First-principles data

MgPt2Zn2 (space group P4/mbm) / DFT (r2SCAN) / imaginary part of the interband dielectric function at 0.5 eV 37 / imaginary part of the interband dielectric function at 0.75 eV 47 / imaginary part of the interband dielectric function at 1 eV 26 / imaginary part of the interband dielectric function at 1.25 eV 30 / imaginary part of the interband dielectric function at 1.5 eV 24 / imaginary part of the interband dielectric function at 2 eV 13
LaMg6Sn2 (space group P4/mmm) / DFT (r2SCAN) / density of states at the Fermi level with spin-orbit coupling 0.35 per eV per atom